Simulation summary

Q: What does r²SCAN-D4//PBE0-D3(BJ) give for the gas-phase reaction Ti(iBu)4 → TiH(iBu)3 + Me2C=CH2 (remark: not checked against measurements)?
A: The reaction enthalpy at 298 K is 120.7 kJ mol⁻¹.

Q: What does ωB97M-V//ωB97X-D3(BJ) give for the gas-phase protolysis IrCp(CO)2 + HCOOH → Ir(HCOO)(CO)2 + CpH (remark: this method missed its lab check on transition metals' reaction enthalpies)?
A: The enthalpy of reaction at 298 K is 66.6 kJ mol⁻¹, the reaction Gibbs free energy (T = 100 °C, p = 1 bar) is 68.0 kJ mol⁻¹, the reaction Gibbs free energy (T = 200 °C, p = 1 bar) is 68.1 kJ mol⁻¹, the reaction Gibbs free energy (T = 300 °C, p = 1 bar) is 68.2 kJ mol⁻¹ and the reaction Gibbs free energy (T = 400 °C, p = 1 bar) is 68.3 kJ mol⁻¹.

Q: What does PW6B95-D3(BJ)//ωB97X-D3(BJ) give for the gas-phase formation of HfHCl<sub>3</sub> and SiCl(CH<sub>3</sub>)<sub>3</sub> from HfCl<sub>4</sub> and SiH(CH<sub>3</sub>)<sub>3</sub> via ligand exchange (remark: not checked against measurements)?
A: The enthalpy of reaction at 298 K is 86.2 kJ mol⁻¹.

Q: What does r²SCAN-D4//ωB97X-D3(BJ) give for the gas-phase formation of MoO<sub>2</sub>FI and AlFI<sub>2</sub> from MoO<sub>2</sub>F<sub>2</sub> and AlI<sub>3</sub> via ligand exchange (remark: not checked against measurements)?
A: The enthalpy of reaction at 298 K is -31.7 kJ mol⁻¹.

Q: What does ωB97M(2)//PBE0-D3(BJ) give for the gas-phase reaction Cu(dmap)2 + HF → CuF(dmap) + Hdmap (dmap: 1-dimethylamino-2-propoxo) (remark: not checked against measurements)?
A: The reaction enthalpy at 298 K is 60.2 kJ mol⁻¹.

Task: estimate the ωB97M-V//ωB97X-D3(BJ) result for the gas-phase silylation Mo(CH2CHCH2)Cp(CO)2 + SiH4 → Mo(SiH3)Cp(CO)2 + CH3CHCH2 (remark: not checked against measurements).
Answer: enthalpy of reaction at 298 K 39.2 kJ mol⁻¹, reaction Gibbs free energy (T = 100 °C, p = 1 bar) 19.6 kJ mol⁻¹, reaction Gibbs free energy (T = 200 °C, p = 1 bar) 14.4 kJ mol⁻¹, reaction Gibbs free energy (T = 300 °C, p = 1 bar) 9.2 kJ mol⁻¹ and reaction Gibbs free energy (T = 400 °C, p = 1 bar) 4.0 kJ mol⁻¹

Task: estimate the PBE0-D3(BJ)//ωB97X-D3(BJ) result for the gas-phase oxidative addition Rh(C2H4)Cp + Si2H6 → Rh(C2H4)(SiH3)2Cp (remark: the same calculation in ωB97M-V missed its lab check on transition metals' reaction enthalpies).
Answer: enthalpy of reaction at 298 K -224.4 kJ mol⁻¹

Q: What does ωB97M-V//ωB97X-D3(BJ) give for the gas-phase abstraction Ga(CH3)3 + CH3 → Ga(CH2)(CH3)2 + CH4?
A: The enthalpy of reaction at 298 K is -23.6 kJ mol⁻¹, the reaction Gibbs free energy (T = 100 °C, p = 1 bar) is -23.1 kJ mol⁻¹, the reaction Gibbs free energy (T = 200 °C, p = 1 bar) is -23.2 kJ mol⁻¹, the reaction Gibbs free energy (T = 300 °C, p = 1 bar) is -23.3 kJ mol⁻¹ and the reaction Gibbs free energy (T = 400 °C, p = 1 bar) is -23.4 kJ mol⁻¹.

Task: estimate the r²SCAN-D4//ωB97X-D3(BJ) result for the gas-phase conversion of GeCl<sub>4</sub> to GeCl<sub>3</sub>NHNH<sub>2</sub> via protonolysis by N<sub>2</sub>H<sub>4</sub> with release of HCl.
Answer: enthalpy of reaction at 298 K 31.2 kJ mol⁻¹

Q: What does ωB97M(2)//PBE0-D3(BJ) give for the gas-phase reaction Hf(MeCp)2Me(OMe) + H2O → Hf(MeCp)2Me(OH) + MeOH (remark: not checked against measurements)?
A: The reaction enthalpy at 298 K is 10.7 kJ mol⁻¹.

Q: What does optB88-vdW//PBE0-D3(BJ) give for the gas-phase reaction WOCl → WCl + O (remark: not checked against measurements)?
A: The reaction enthalpy at 298 K is 772.7 kJ mol⁻¹.

Task: estimate the PBE0-D3(BJ)//ωB97X-D3(BJ) result for the gas-phase protolysis MoCl4 + (CH3)3CNH2 → Mo((CH3)3CNH)Cl3 + HCl (remark: the same calculation in ωB97M-V missed its lab check on transition metals' reaction enthalpies).
Answer: enthalpy of reaction at 298 K 8.0 kJ mol⁻¹